H-covered Ge(001)-2×1, neutral S atom on Ge's site, 1.28 nm² simulation cell / r2SCAN+rVV10 (remark: this method missed its lab check) / E<sub>seg</sub>, 9th → 2nd layer (negative if favorable): -0.45 eV / segregation energy from the ninth to the fourth atomic layer (between the dimer rows), negative if favourable: -0.12 eV / E(layer 4, under a dimer row) − E(layer 9): 0.04 eV / segregation energy from layer 9 to layer 6, negative if favorable: 0.01 eV / segregation energy, layer 9 → top layer, referenced to ½ H<sub>2</sub> for the H released from that site, negative if favourable: -1.31 eV
isolated slab with 6 metal-atom layers built from bulk ferroelectric Pca21 ZrO<sub>2</sub> in the (100) orientation, 2 Sc_Zr (2nd cation layer) + 1 V_O per 1×2 cell, cell area 51 Å², clean slab, polar axis ∥ [001] / r2SCAN+rVV10 (remark: this method missed its lab check; includes a move of the O vacancy to the surface; includes a rearrangement of a face with the dopants in the middle) / Sc segregation energy relative to the central layer of the film, negative for favorable segregation: -0.168 eV per Sc
thermal ALD of Ir on Ir(100) from Ir(CH2CHCH2)3, then NH3, doses: 10 Pa for 2 s then 100 Pa for 10 s, with 5 s purges / a mean-field microkinetic model on rev-vdW-DF2 (worse than guessing on published processes) (remark: this model missed its lab check; the model has no sink for the precursor's carbon, so any that stays limits growth; saturation is unsure, as dense layers rebuild the surface; self-limited growth) / net per-cycle Ir growth at 400 °C: 0.49 atoms/nm²
non-polar orthorhombic (Pbcn) HfO2 with Se on 3.12% of the anion sites, no external stress, supercell composition Hf<sub>32</sub>O<sub>62</sub>Se<sub>2</sub> / DFT (r2SCAN) (remark: not checked against measurements) / total energy difference with respect to the polar Pca2_1 polymorph: -29.8 meV per formula unit
diffusion of the pair of substitutional Si and a vacancy on Ni sites along the Σ5 (310)[001] symmetric tilt grain boundary in CsCl-type NiAl / RPBE (remark: not checked against measurements; a path might leave an antisite behind; a lower path may exist) / [1-30] migration barrier: 3.15 eV
NH<sub>2</sub>NH adsorbed on the Rh(211) surface with 1.7 preadsorbed Cp ligands per nm², periodic surface cell of 1.78 square nanometres / rev-vdW-DF2 (remark: the search may have missed a lower arrangement of the layer) / minimum bond length from adsorbed-species nitrogen to surface rhodium: 2.04 Å / N–H bond length in the adsorbate: 1.03 Å / nitrogen–nitrogen bond length in the adsorbate: 1.43 Å
monoclinic HfO2 in P21/c, Mg on Hf's site next to Sn on Hf's site, in its lowest form at each charge / hybrid DFT (HSE06) (remark: not checked against measurements) / relaxation volume ΔV<sub>rel</sub> of the 0 charge state: -0.9 Å3 / dE_f/dε for biaxial strain in the (001) plane, tension positive, q = 0: 39 meV/% / strain coefficient of the formation energy for uniaxial stress along [100], tension positive, charge state q = 0: -13 meV/%
amorphous In-Ga-Zn oxide (In:Ga:Zn = 4:2:3), O atom (bonded to 2 In and 1 Zn; 2.72 Å from the defect) at an O vacancy holding one H (charge -1; as H on metal; the missing O was bonded to 3 In and 1 Zn; nearest metals In at 2.0 Å, In at 2.0 Å, Zn at 2.3 Å, In at 2.7 Å and Zn at 3.2 Å) / HSE06 on r2SCAN geometries (remark: such values missed their lab check; a learned potential made the glass; it may ionize in a larger cell; metals trap two of the electrons, and in HSE06 such forms are almost never as stable as charge +1) / ¹⁷O C_Q: 5.19 MHz
α-cristobalite SiO<sub>2</sub>(101) with 4.9 NH<sub>2</sub> per nm², etch step (*O)3SiF + HF(g) + H2O(g) → (*O)2SiF2 + *OH + H2O(g) (HF breaking the Si-O back bond, with H2O as the proton's relay), lateral cell size: 1.63 nm² / HSE06-D3(BJ)//r2SCAN+rVV10 with a ωB97M-V cluster correction (remark: r2SCAN+rVV10 missed its lab check on barriers; the surface is metastable, as it has a lower form) / saddle-point energy relative to the separated-reactant asymptote: 0.21 eV / activation energy of the reverse reaction starting from the adsorbed products: 0.55 eV
Hf1 O4 Zr1 in Pc, Al<sub>Zr</sub>-W<sub>Hf</sub> complex, polar orthorhombic phase, Hf and Zr in alternate (001) planes, charge +2, spin 1/2, about C1 symmetry, nucleus: Hf with 7 O at 2.00 to 2.31 Å, 2.28 Å from the atom with the most spin / DD-PBE0 on HSE06 geometries (remark: the isotropic part lacks core polarization) / isotropic component of the ¹⁷⁷Hf hyperfine tensor: -10.6 MHz / ¹⁷⁷Hf dipolar HFC A<sub>dip</sub> (A∥ = A<sub>iso</sub> + 2A_dip): -0.34 MHz
amorphous In-Zn-O with In:Zn = 1:2, O atom (bonded to 3 In and 1 Zn; 3.52 Å from the defect) at an O vacancy (charge 0; the missing O was bonded to 2 In and 2 Zn; nearest metals In at 1.5 Å, Zn at 1.9 Å, Zn at 2.4 Å, In at 2.5 Å and Zn at 2.9 Å) / DFT (r2SCAN) (remark: such values missed their lab check; a learned potential made the glass; includes a lasting rearrangement of the glass) / ¹⁷O C_Q: -2.73 MHz / quadrupolar asymmetry parameter η<sub>Q</sub>: 0.60
amorphous 1:1:2 indium-gallium-zinc oxide, In atom (bonded to 6 O; 2.76 Å from the defect) at an O vacancy holding two H (charge +2; as one H on metal and a hydroxyl; the missing O was bonded to 1 Ga and 2 Zn; nearest metals Ga at 1.9 Å, Zn at 2.0 Å, Zn at 2.5 Å, Ga at 3.3 Å and Zn at 3.4 Å) / DFT (r2SCAN) (remark: such values missed their lab check, which had only other elements; a learned potential made the glass) / indium-115 quadrupolar coupling C_Q: -91 MHz / quadrupolar asymmetry parameter η<sub>Q</sub>: 0.46
W in Im-3m, atomic oxygen adsorbed on the (110) surface, O adsorbed at the step and coordinated to 2 W in the edge row, on unreconstructed stepped (5 4 -1) with 11.6 Å terraces and steps parallel to [1-11], one O every 8.2 Å along the step / DFT-PBEsol (remark: converged only to about 0.04 eV) / ΔΦ relative to the clean surface: 0.23 eV
Ta-doped 2H-MoS<sub>2</sub> (P63/mmc) with 3.12% of Mo sites substituted (5.8×10²⁰ cm⁻³), layered crystal in bulk form, neutral dopant superlattice, r2SCAN+rVV10 cell parameters of the undoped host, SOC excluded / HSE06 on r2SCAN+rVV10 geometries (remark: not checked against measurements) / Fermi level position below the valence band maximum: 0.323 eV / E<sub>C</sub> − E<sub>F</sub>: 1.723 eV
amorphous In-Ga-Zn oxide (In:Ga:Zn = 2:1:3), In atom (bonded to 5 O and 1 H; to 6 O without the defect; 2.19 Å from the defect) at an O vacancy holding two H (charge 0; as two H on metals; the missing O was bonded to 1 Ga and 3 Zn; nearest metals Zn at 1.9 Å, Zn at 2.0 Å, Zn at 2.5 Å, Ga at 3.2 Å and Zn at 3.3 Å) / LAK on r2SCAN geometries (remark: such values missed their lab check, which had only other elements; a learned potential made the glass) / indium-115 quadrupolar coupling C_Q: -316 MHz
the aqueous reaction NH2OH + SiH(OH)2(SiH3) → Si(OH)2(ONH2)(SiH3) + H2, undissociated molecules at 1 mol/L in pure water, no explicit solvent / DLPNO-CCSD(T)/CBS//B3LYP-D4 plus ωB97M-V/SMD solvation (remark: checked against only a few measurements) / ΔG at 25 °C: -79.4 kJ/mol
the aqueous cleavage of the Si-Si bond of Si(OH)3-Si(SiH3)3 (a cluster model of silicon) by HF, 3 further explicit waters, etchant at 1 mol/L, associative path / r2SCAN-D4/SMD//B3LYP-D4 (remark: this method missed its lab check) / Gibbs free energy of the reactant complex relative to the separated reactants at 25 °C: 11.1 kJ/mol / Gibbs free energy of the first transition state (Si-F bond formation) relative to the separated reactants at 25 °C: 49.1 kJ/mol / G(first intermediate, adduct) − G(separated reactants) at 25 °C: 40.0 kJ/mol / G(TS2) − G(separated reactants) for the Si–Si bond-breaking step at 25 °C: 47.6 kJ/mol / relative Gibbs energy ΔG of INT2 (bond cleaved, incoming group bound to the central atom, 25 °C, separated reactants as zero): 20.9 kJ/mol / Gibbs energy ΔG of the post-reactive complex relative to the reactants at infinite separation (25 °C): -92.0 kJ/mol
HfI<sub>4</sub> on Si-terminated HfSi(210) (b < c < a setting) / rev-vdW-DF2 (remark: this method missed its lab check) / energy of adsorption (negative = exothermic): -3.42 eV / formation energy, ΔE<sub>form</sub>, using solid Hf, HI gas and H<sub>2</sub> gas as references: -8.39 eV
clean In<sub>0.5</sub>Ga<sub>0.5</sub>As(110), O atom (bonded to As and Ga of the surface) of adsorbed atomic O, adsorbate coverage of 0.69 per nm² / PBEsol ΔSCF on r2SCAN+rVV10 geometries (remark: not checked against measurements; the alloy is an ordered stand-in; a bond of the surface opens) / O 1s core-level shift with respect to O bound to 2 H atoms in gaseous H<sub>2</sub>O: -5.03 eV
Mg,Nb-codoped polar orthorhombic HfO<sub>2</sub> (Pca2₁) with 6.25% Mg and 12.5% Nb on the cation sites, σ = 0, Hf<sub>26</sub>Nb<sub>4</sub>Mg<sub>2</sub>O<sub>64</sub> SQS (one configuration), homogeneous P reversal through P4_2/nmc / r2SCAN+rVV10 (remark: not checked against measurements; the tetragonal structure is distorted) / polarization switching barrier: 62.6 meV per formula unit / total energy change on polarization reversal with the dopant configuration frozen: -8.4 meV per formula unit / spontaneous polarization P<sub>s</sub> (half the switched charge along c): 53.3 μC/cm²
bare Nb(110), reaction TiCl4 → TiCl3* + Cl* (dissociative adsorption), 1.23 nm² cell / RPBE//r2SCAN+rVV10 (remark: not checked against measurements; a structure isn't fully relaxed) / reaction energy relative to the separated reactants, product at the best site found: -2.25 eV
beta-Ga2O3 in C2/m, Zr on Ga's site next to a vacancy of O, on the Ga site with 6 O neighbours at a mean 2.00 Å and the O site with 3 Ga neighbours at a mean 1.87 Å, net spin 1 μB at charge +2 and 0 μB at charge +1, in a metastable form at charge +2 / HISS (remark: one charge is never the lowest (negative U); the pair isn't bound at some charges; such barriers missed their lab check, and real ones can be far lower) / height of the crossing point above the initial-state minimum in the configuration coordinate diagram, electron capture at q = +2: 0.41 eV / Marcus barrier for electron capture in charge state +2: 0.43 eV
HfAl<sub>2</sub>O<sub>5</sub> (amorphous), reaction Hf-O + HBr → Hf-Br + H-O of one molecule with one Hf-O bond, one typical reaction site, bond length 2.07 Å, first shell of the attacked Hf: 7 O, of the leaving O: 1 Al and 2 Hf at 109° and 114° to the bond / PBE0-D3(BJ) on r2SCAN+rVV10 geometries (remark: a learned potential made the glass; the molecule splits at another bond first; the attacked bond doesn't fully break) / calculated zone-center band gap of the reacted supercell: 5.78 eV
amorphous 2:1:2 indium-gallium-zinc oxide, O atom (bonded to 1 In, 1 Ga and 2 Zn; 2.15 Å from the defect) at an O vacancy (charge +2; the missing O was bonded to 1 In, 1 Ga and 1 Zn; nearest metals Ga at 1.9 Å, Zn at 2.0 Å, In at 2.6 Å, Ga at 3.3 Å and Ga at 3.3 Å) / HSE06 on r2SCAN geometries (remark: such values missed their lab check; a learned potential made the glass; includes a lasting rearrangement of the glass) / ¹⁷O C_Q: 3.18 MHz